PBEsol run on ordered CsBr0.6I0.4 (C2/m), neutral iodine interstitial (I_i), 30-atom cell, from the pure elements finished: energy of formation = 0.45 eV
PBEsol run on SnGe3Se8 (C2), neutral Ge vacancy (site 1 of 2), 36-atom cell, from the pure elements finished: energy of formation = 2.37 eV